Simulation summary

Within r2SCAN meta-GGA, fcc Cu(110) with an O coverage of 12.9 atoms/nm², randomly deposited and annealed (configurational average (2 samples), supercell area A = 108 Å²) (remark: some of the deposited atoms didn't stay) is found to have an average Cu–O bond length between deposited atoms and the substrate of 1.92 Å.